First-principles data

Within HSE, Sc<sub>2</sub>CI<sub>2</sub> in R-3m is found to have a computed minimum direct band gap of 1.91 eV.